Simulation summary

- ZnEt2 adsorbed on Ru(0001), with a quarter layer of O in hcp hollows (2×2), associative (non-dissociative) adsorption at 0.57 nm⁻²: r²SCAN+rVV10 (remark: at best metastable, as a reacted form is lower in r2SCAN+rVV10) shortest bond from adsorbate Zn to surface Ru 2.95 Å, shortest bond from adsorbate H to surface Ru 1.93 Å, largest change in C–H bond distance upon adsorption 0.044 Å, largest change in Zn–C bond distance upon adsorption 0.039 Å, largest change in C-C bond length on adsorption -0.015 Å